DFT results

formula  space group  theory  result
tetragonal CsGaGe4Se10  I-4, tetragonal  r2SCAN+rVV10  mass per unit volume 3.65 g/cm^3; formation energy ΔE_cp relative to the most competing phases 29 meV per atom; atomisation energy per atom 3.44 eV per atom
tetragonal yttrium bismuth oxide Y2BiO  P4/nmm, tetragonal  r2SCAN  mass per unit volume 7.48 g/cm^3; formation energy ΔE_cp relative to the most competing phases 52 meV per atom; atomisation energy per atom 5.47 eV per atom; density of states at the Fermi level 0.41 per eV per atom
Pd3Bi2S2  I213  r2SCAN  mass per unit volume 9.00 g/cm^3; formation energy ΔE_cp relative to the most competing phases -3 meV per atom; atomisation energy per atom 3.63 eV per atom; density of states at the Fermi level 0.22 per eV per atom
monoclinic BaLaNi4In4 intermetallic  P2/m, monoclinic  PBEsol  mass per unit volume 7.71 g/cm^3; formation energy ΔE_cp relative to the most competing phases 50 meV per atom; density of states at the Fermi level 0.64 per eV per atom
C14 PrOs2  -  r2SCAN+rVV10  mass per unit volume 15.35 g/cm^3; formation energy ΔE_cp relative to the most competing phases -8 meV per atom; density of states at the Fermi level 0.97 per eV per atom
cubic barium palladium hafnium oxide Ba2PdHfO6  Fm-3m, cubic  r2SCAN+rVV10  mass per unit volume 8.07 g/cm^3; formation energy ΔE_cp relative to the most competing phases 12 meV per atom; atomisation energy per atom 5.98 eV per atom
rhombohedral Cd7Te6S  R3m, rhombohedral  r2SCAN  mass per unit volume 5.57 g/cm^3; formation energy ΔE_cp relative to the most competing phases 24 meV per atom; atomisation energy per atom 2.30 eV per atom
ZnBeTe2  P-4m2  r2SCAN+rVV10  mass per unit volume 5.43 g/cm^3; formation energy ΔE_cp relative to the most competing phases 18 meV per atom; atomisation energy per atom 3.12 eV per atom
cubic thulium rhodium germanide Tm3Rh4Ge13  Pm-3n, cubic  r2SCAN  mass per unit volume 8.74 g/cm^3; formation energy ΔE_cp relative to the most competing phases 77 meV per atom; density of states at the Fermi level 0.27 per eV per atom
LaBi2O4I  P4/mmm  r2SCAN+rVV10  mass per unit volume 8.05 g/cm^3; formation energy ΔE_cp relative to the most competing phases -66 meV per atom; atomisation energy per atom 4.88 eV per atom
monoclinic calcium bismuth oxide CaBi2O4  C2/m, monoclinic  r2SCAN+U  mass per unit volume 7.06 g/cm^3; formation energy ΔE_cp relative to the most competing phases 29 meV per atom
tetragonal ordered Sn0.1Ge0.9  I-4, tetragonal  r2SCAN  mass per unit volume 5.36 g/cm^3; formation energy ΔE_cp relative to the most competing phases 17 meV per atom; atomisation energy per atom 3.80 eV per atom
orthorhombic Pd2Cu8AgAu13 intermetallic  Cmm2, orthorhombic  r2SCAN  mass per unit volume 15.32 g/cm^3; formation energy ΔE_cp relative to the most competing phases 5 meV per atom; atomisation energy per atom 3.69 eV per atom; density of states at the Fermi level 0.24 per eV per atom
tetragonal UOCl4  I4/m, tetragonal  r2SCAN  mass per unit volume 3.81 g/cm^3; formation energy ΔE_cp relative to the most competing phases 21 meV per atom; atomisation energy per atom 4.33 eV per atom
cubic Sr8Al12SbO24I  P-43m, cubic  r2SCAN  mass per unit volume 3.27 g/cm^3; formation energy ΔE_cp relative to the most competing phases -16 meV per atom; atomisation energy per atom 6.00 eV per atom
Nb5Si4  Pnma  r2SCAN  mass per unit volume 6.74 g/cm^3; formation energy ΔE_cp relative to the most competing phases 39 meV per atom; atomisation energy per atom 6.28 eV per atom; density of states at the Fermi level 0.54 per eV per atom